First-principles data

Formula & Space group & System & lab value & Functional & Remark & Result \\
\hline
AlGaInSb₃ & P3m1, no. 156 & - & - & PBE & doubtful & Voigt–Reuss–Hill shear modulus 23.57 GPa; Young's modulus E in the Hill approximation 59.62 GPa; elastic stiffness constant C11 75.98 GPa; elastic stiffness constant C12 28.60 GPa; elastic stiffness constant C13 21.53 GPa; elastic stiffness constant C33 85.49 GPa \\
Mn₂SrGe₂O₈ & P1, no. 1 & - & - & PBE+U & - & cell parameter a 5.222 Å; length of lattice vector b 5.279 Å; c-axis length 7.955 Å \\
L12 Pt3Ag & Pm-3m & +0.5% biaxial strain in the (110) plane & - & WC & - & DOS within ~0.2 eV of EF 0.878 states/eV per atom \\
MoW₂O₉ & Cmmm, no. 65 & under uniaxial strain of -1.5% in the [001] direction & - & PBE & - & distance from O to its farthest first-shell neighbor 1.920 Å; mean ε_trans 0.107 % \\
SnHfSeS₃ & - & freestanding sheet, +2% uniaxial strain along the shortest lattice vector, other dimensions fixed & - & PBE & doubtful: the gap is so narrow that the bands may be crossed or inverted & calculated energy gap 0.06 eV \\
NbV₂TiO₈ & C2/m, no. 12 & under biaxial strain of +1% in the (010) plane & - & PBE & - & atomic volume 10.9 Å³ per atom \\
hexagonal GeSb2Te4 & R-3m & - & - & rVV10 & - & elastic stiffness constant C33 45.64 GPa; elastic stiffness constant C44 27.33 GPa \\
InMg₆LiO₈ & P4/mmm, no. 123 & under biaxial strain of +1.5% in the (110) plane & - & PBE & - & atomic volume 10.3 Å³ per atom \\
Cd₅S₂Se₃ & C2/m, no. 12 & - & - & MACE-MPA-0 (machine-learned potential) & - & atomic volume 22.6 Å³ per atom \\
CaCNAs & R3m, no. 160 & - & - & MACE-MPA-0 (machine-learned potential) & - & elastic stiffness constant C11 48.82 GPa; elastic stiffness constant C12 29.29 GPa; elastic stiffness constant C13 36.12 GPa; elastic stiffness constant C33 83.71 GPa; elastic stiffness constant C44 -7.44 GPa \\
AlGa₂ScO₆ & Cm, no. 8 & at p = 10 GPa & - & PBE & doubtful & directional harmonic mean hole mass ⟨1/mh*⟩⁻¹ 3.250 m_e \\
GeSi₅N₈ & Pm, no. 6 & under biaxial strain of -1.5% in the (010) plane & - & GFN1-xTB (tight binding) & - & atomic volume 11.3 Å³ per atom \\
thortveitite-type copper pyrophosphate & - & - & - & vdW-DF & - & enthalpy of formation -1.60 eV/atom \\
Nb₂SrBa₃O₉ & P6₃/mmc, no. 194 & under biaxial strain of -1.5% in the (0001) plane & - & HSE06@PBE & - & calculated energy gap 5.41 eV \\
Ti₂N₂O & Cmc2₁, no. 36 & under biaxial strain of -1% in the (100) plane & - & PBE0 & - & calculated min. direct gap 4.101 eV \\
zinc-blende SiGe & - & at p = 3 GPa & Si0.5Ge0.5 (alloy, amorphous): optical gap = 1.45 eV (film, hydrogenated a-Si,Ge:H, about 50 at.% Ge, glow discharge, Tauc plot) & GW (G₀W₀@PBEsol) & - & calculated energy gap 0.92 eV \\